We ran HSE06 on orthorhombic Ta4NbBi in Amm2, orthorhombic and found that its E_form is 0.05 eV per atom. When MgLa4Ga in P4/mmm is calculated with PET-MAD-S 1.6 (machine-learned potential), the wavenumber of the lowest-lying optical phonon at the Brillouin zone centre (negative if imaginary) is 47.92 cm⁻¹. When monoclinic WMoGe2Si2 in Cm, monoclinic is calculated with GGA-PBEsol, the E_form is -0.32 eV per atom. We ran HSE06 on tetragonal AgSn2 in I4/mcm, tetragonal and found that its E_form is 0.09 eV per atom.